Simulation summary

* yttrium niobate (YNbO4) (space group Cmmm, no. 65), pressure: 3 GPa: LAK electron effective mass 0.92 m_e
* B1 Ga2 Sb3 (space group P3m1, no. 156), pressure: 1.5 GPa: r2SCAN density of states within about 0.2 eV of the Fermi level 0.027 states/eV per atom
* In1 N6 Sc3 Y2 (space group P3m1, no. 156), keeping the Y2Sc3GaN6 lattice: PBEsol mean distance to the nearest neighbour 2.262 Å, mean distance from the In site to its 6 nearest neighbours 2.294 Å
* Ge1 N4 Si1 Sn1 (space group Pm, no. 6), (100) biaxial strain, ε∥ = -1.5%, ε⊥ = 0: SevenNet-l3i5 (machine-learned potential) energy relative to the unstrained cell 5.575 meV/atom, mean in-plane stress, positive in tension -4.558 GPa